## amorphous TiO2 surface bearing 4.1 OH groups per nm², tetrakis(dimethylamido)titanium adsorbed on a full inhibitor layer of aniline (bound by aniline + OH* → C6H6N* + H2O; 2.7 per nm²), simulation cell cross-section 1.46 nm²
rev-vdW-DF2//r2SCAN+rVV10 results
remark: not checked against measurements; it binds more strongly between the inhibitors; one patch of a glass that a learned potential made
adsorption energy for molecular (undissociated) adsorption, negative if favourable: -1.03 eV

## c-In2O3, C replacing O (C_O), charge +4, atom: O with 1 C at 1.29 Å and 2 In at 2.23 to 2.34 Å, 1.3 Å from the defect
PBEsol ΔSCF on r2SCAN geometries results
remark: such values missed their lab check; metastable, as the same atoms form a lower defect
ΔBE(O 1s) vs. defect-free bulk: 4.14 eV

## Si(100)-(2×1) with H-Si-Si-H surface dimers (one H per dimer atom), reaction Si-H* + SiMe3(NMe2) → Si-SiMe3* + HNMe2 (SiMe3(NMe2) = (dimethylamino)trimethylsilane), surface cell area 1.18 nm², p = 10 Pa
transition-state theory on optB88-vdW//r2SCAN+rVV10 results
remark: not checked against measurements
log10 k in s⁻¹ for the product desorption step at 250 °C: 12.7

## aqueous oxidation of the Si-Si bond of Si(SiH3)(NH2)(OH)-SiH3 (a cluster model of silicon with nitrogen) by H2O2, 3 extra explicit H2O, [etchant] = 1 M, multistep oxidation pathway
DLPNO-CCSD(T)/CBS//B3LYP-D4 plus ωB97M-V/SMD solvation results
remark: this method missed its lab check
Gibbs free energy barrier at 25 °C (largest rise from the reactants or any preceding minimum): 83.4 kJ/mol
log₁₀(k_TST/s⁻¹) per bond (25 °C, [etchant] = 1 M): -1.8